Computed values

TiMnRhIr (space group F-43m) by r2SCAN → ΔH_f -0.78 eV/atom